Calculated properties

Calculations on GaMe3 adsorbed on chlorinated α-Al2O3(0001), with 5.1 terminal Cl and 5.1 bridging OH per nm² (undissociated, 0.73 molecules/nm²) with r2SCAN+rVV10 yield a min. d(Ga–Cl), adsorbate Ga to surface Cl of 2.83 Å and a largest change in Ga-C bond length on adsorption of 0.042 Å.